crystal & space group & system & functional & result \\
\hline
TiCoNi4Al4 & Cm & (010) surface, 6.1 Å film & vdW-DF2 & calculated E_gap 0.00 eV \\
NiAs-type MgTe & P63/mmc & Cl substituting for Te, 1 in 36 & r²SCAN & ΔE_sub -0.07 eV \\